Simulation summary

| Compound | Space group | System | Functional | Result |
|---|---|---|---|---|
| ordered InP0.5Sb0.5 | Cm | - | MACE-MPA-0 (machine-learned potential) | cell volume per atom 31.1 Å3/atom |
| RbBH4 | - | (001) film, about 10 Å thick (on the ordered crystal's own axes) | optB88-vdW | calculated lowest direct band-gap energy E_dir 5.996 eV |